First-principles data

compound & space group & method & volume [Å³ per atom] \\
\hline
intermetallic MnPd₅ & Amm2, orthorhombic & PET-OMat-S (machine-learned potential) & 15.2 \\